According to r²SCAN+rVV10, BaSbF5 (space group Pbcm) (window: 120 400) (remark: with a line 81% as strong at 399 cm⁻¹) has a strongest Raman line between 120 and 400 cm⁻¹ of 374 cm⁻¹. At the HSE level, CuZn3InS5 (space group P1) shows a theoretical band gap of 2.18 eV.